Simulation summary

We ran DFT-PBEsol on layered hexagonal AlN alloyed with Zn and Ti (4.17% and 4.17% of the cation sublattice, respectively), flat layers imposed (0 GPa, Al44Zn2Ti2N48 quasirandom supercell, single configuration) (remark: the same calculation in HSE06 missed its lab check) and found that its calculated energy band gap (counting any defect levels) is 1.79 eV.